DFT results

| Formula | Space group | System | Functional | Remark | Isotropic ⁴⁵Sc hyperfine coupling constant A_iso [MHz] | ⁴⁵Sc dipolar hyperfine coupling constant T (A_∥ = a_iso + 2T) [MHz] |
|---|---|---|---|---|---|---|
| HfO2 | Pca21 | Sc on Hf's site next to a vacancy of O, charge +2, spin 1/2, on the O site with 3 Hf at a mean 2.10 Å, about C1 symmetry, nucleus: Sc with 6 O at 2.05 to 2.26 Å, part of the defect, 2.26 Å from the atom with the most spin | DD-PBE0 on HSE06 geometries | transition-metal guests' couplings missed their lab check; the electron may be partly the host's own | -8.40 | 0.97 |